{"formula": "SrBiVO5", "sg": "P-1, #2", "case": "neutral vacancy on the vanadium sublattice, 32-atom cell, from the pure elements", "xc": "HSE06", "remark": "doubtful: two programs disagree under PBEsol", "formation enthalpy [eV]": 12.0}
{"formula": "HfTiIr2Co2Zn2", "sg": "P-4m2", "case": "neutral Zn-on-Hf antisite, 32-atom cell, from the pure elements", "xc": "LDA", "remark": "doubtful: it includes the strain energy of another functional's geometry", "formation enthalpy [eV]": 2.3}
{"formula": "YNi4Sb2", "sg": "P4_2/mnm, #136", "case": "neutral vacancy on the Y sublattice, 28-atom cell, from the pure elements", "xc": "r²SCAN+SOC", "remark": "doubtful: it includes the strain energy of another functional's geometry", "formation enthalpy [eV]": 2.7}
{"formula": "Pd6Au2Ag", "sg": "C2/m", "case": "neutral Au vacancy, 36-atom cell, from the pure elements", "xc": "N12", "remark": "doubtful: it includes the strain energy of another functional's geometry", "formation enthalpy [eV]": 1.9}
{"formula": "Ti2Al", "sg": "P6_3/mmc, #194", "case": "neutral Ti antisite on the Al site, 36-atom cell, Al-rich", "xc": "LDA", "remark": "doubtful: it includes the strain energy of another functional's geometry", "formation enthalpy [eV]": 1.7}
{"formula": "ordered Mg0.125Zn0.875S0.625Se0.375", "sg": "Cm, #8", "case": "neutral vacancy on the Zn sublattice (site 5 of 7), 32-atom cell, from the pure elements", "xc": "r²SCAN+D3(BJ)", "formation enthalpy [eV]": 4.3}
{"formula": "Cd5ZnSe5Te", "sg": "Pmm2, #25", "case": "neutral vacancy on the Se sublattice (site 4 of 5), 24-atom cell, from the pure elements", "xc": "MACE-MPA-0 (machine-learned potential)", "formation enthalpy [eV]": 2.6}
{"formula": "MgZn5Se2Te4", "sg": "P3m1", "case": "neutral Mg-on-Se antisite (site 2 of 2), 36-atom cell, from the pure elements", "xc": "WC", "remark": "doubtful: it includes the strain energy of another functional's geometry", "formation enthalpy [eV]": 4.3}
{"formula": "NaBaAgSnS4", "sg": "I-4, #82", "case": "neutral vacancy on the Sn sublattice, 32-atom cell, from the pure elements", "xc": "PET-OMat-S (machine-learned potential)", "formation enthalpy [eV]": 5.0}
{"formula": "La3Cu4Zn7", "sg": "C2/m, #12", "case": "neutral vacancy on the La sublattice (site 1 of 2), 28-atom cell, from the pure elements", "xc": "PBEsol", "remark": "doubtful: it relaxed to a cell whose proportions differ from the given one's by over 8%", "formation enthalpy [eV]": 2.9}
{"formula": "Sc4CSe3", "sg": "Cmmm", "case": "neutral Sc vacancy (13-fold site), 32-atom cell, from the pure elements", "xc": "HSE06", "remark": "doubtful: it includes the strain energy of another functional's geometry", "formation enthalpy [eV]": 3.0}
{"formula": "In7P2As4Sb", "sg": "R3m", "case": "neutral In vacancy (site 1 of 7), 42-atom cell, from the pure elements", "xc": "PBEsol", "remark": "doubtful: it relaxed to a cell whose proportions differ from the given one's by over 8%", "formation enthalpy [eV]": 3.8}